DFT results

r²SCAN+D3(BJ)-ATM gives Na2LiPO4 [I-42m] a hole effective mass (harmonic mean over directions) of 3.550 m_0.

DFT-r2SCAN predicts that MnCo₃Ga₄ [No. 123] (under uniaxial strain of +2% in the [001] direction) has a mean atomic volume of 12.1 Å3/atom.

DFT (LDA) gives W₃TaRh₂ [No. 42] a DOS within ~0.2 eV of EF of 0.969 states/eV per atom.

DFT-PBEsol gives SnTaNbO₆ [No. 8] ((001)-plane biaxial strain: +0.5%) an elastic strain energy of 0.459 meV/atom and a mean in-plane stress σ∥ (positive = tensile) of 1.016 GPa.